DFT results

## FePtGa$_2$ (No. 123)
SevenNet-0 (machine-learned potential) results
energy of formation: -0.3 eV/atom